{"compound": "cubic CuCs3F6", "space_group": "#225", "method": "PBE", "total magnetic moment per atom [μ_B/atom]": 0.00}
{"compound": "LuOCl", "space_group": "Pmmn", "method": "optB86b-vdW", "total magnetic moment per atom [μ_B/atom]": 0.00}
{"compound": "Li4CoCr3O8", "space_group": "P2/m", "method": "r²SCAN+U", "total magnetic moment per atom [μ_B/atom]": 0.00}
{"compound": "orthorhombic SrTl2O2F4", "space_group": "#68", "method": "r2SCAN", "total magnetic moment per atom [μ_B/atom]": 0.00}
{"compound": "rhombohedral RuBiBa2O6", "space_group": "#148", "method": "r2SCAN", "total magnetic moment per atom [μ_B/atom]": 0.00}
{"compound": "BiIrSe", "space_group": "P213", "method": "r²SCAN+rVV10", "total magnetic moment per atom [μ_B/atom]": 0.00}
{"compound": "Hf2O2SeS", "space_group": "P21", "method": "PBE", "total magnetic moment per atom [μ_B/atom]": 0.00}
{"compound": "spinel Cr2HgSe4", "method": "r2SCAN", "total magnetic moment per atom [μ_B/atom]": 0.86, "experiment": "saturation moment per atom 0.771 μB (spinel, 4 K)"}
{"compound": "orthorhombic CaSrSi", "space_group": "#62", "method": "LAK", "total magnetic moment per atom [μ_B/atom]": 0.00}
{"compound": "hexagonal CdAuMg", "space_group": "#189", "method": "r2SCAN", "total magnetic moment per atom [μ_B/atom]": 0.00}
{"compound": "orthorhombic FeCsO2", "space_group": "#33", "method": "r²SCAN+U+rVV10", "total magnetic moment per atom [μ_B/atom]": 0.00}
{"compound": "Tc2FeSi", "space_group": "Fm-3m", "method": "PBE", "total magnetic moment per atom [μ_B/atom]": 0.00}
{"compound": "rhombohedral SnCuF3", "space_group": "#160", "method": "rev-vdW-DF2", "total magnetic moment per atom [μ_B/atom]": 0.00}
{"compound": "tetragonal WTl2Br6", "space_group": "#87", "method": "r²SCAN+rVV10", "total magnetic moment per atom [μ_B/atom]": 0.00}
{"compound": "monoclinic AlCsI4", "space_group": "#14", "method": "HSE06", "total magnetic moment per atom [μ_B/atom]": 0.00}
{"compound": "ThMoB4", "space_group": "Cmmm", "method": "PBE", "total magnetic moment per atom [μ_B/atom]": 0.00}
{"compound": "tetragonal LuEuSb", "space_group": "#139", "method": "r2SCAN", "total magnetic moment per atom [μ_B/atom]": 2.67}
{"compound": "orthorhombic SnTlLi7", "space_group": "#74", "method": "r2SCAN", "total magnetic moment per atom [μ_B/atom]": 0.04}
{"compound": "orthorhombic Co2Fe", "space_group": "#62", "method": "PBE", "total magnetic moment per atom [μ_B/atom]": 2.05}
{"compound": "orthorhombic SnNi5GeSi3", "space_group": "#36", "method": "r2SCAN", "total magnetic moment per atom [μ_B/atom]": 0.00}
{"compound": "ScWO4", "space_group": "Pnc2", "method": "r²SCAN+U", "total magnetic moment per atom [μ_B/atom]": 0.00}
{"compound": "rhombohedral Re2Sr3O9", "space_group": "#166", "method": "r2SCAN", "total magnetic moment per atom [μ_B/atom]": 0.00}
{"compound": "trigonal InMnY", "space_group": "#156", "method": "r2SCAN", "total magnetic moment per atom [μ_B/atom]": 0.00}
{"compound": "half-Heusler CuMgSb", "space_group": "#216", "method": "r2SCAN", "total magnetic moment per atom [μ_B/atom]": 0.00}
{"compound": "orthorhombic CrAgOF2", "space_group": "#51", "method": "PBE", "total magnetic moment per atom [μ_B/atom]": 0.00}
{"compound": "ZnTeO3", "space_group": "Pnma", "method": "r2SCAN", "total magnetic moment per atom [μ_B/atom]": 0.00}
{"compound": "C15 YIr2", "space_group": "Fd-3m", "method": "r2SCAN", "total magnetic moment per atom [μ_B/atom]": 0.00}
{"compound": "trigonal PtAc2O2", "space_group": "#164", "method": "HSE06", "total magnetic moment per atom [μ_B/atom]": 0.00}
{"compound": "CsGaGeTe4", "space_group": "C2", "method": "r²SCAN+rVV10", "total magnetic moment per atom [μ_B/atom]": 0.00}
{"compound": "tetragonal Ce2SbN2", "space_group": "#139", "method": "r2SCAN", "total magnetic moment per atom [μ_B/atom]": 0.00}
{"compound": "trigonal Ni3Sr2Sb2O12", "space_group": "#149", "method": "r2SCAN", "remark": "the magnetic order is undecided", "total magnetic moment per atom [μ_B/atom]": 0.00}
{"compound": "Na3As-type Li3P", "method": "r²SCAN+rVV10", "total magnetic moment per atom [μ_B/atom]": 0.00}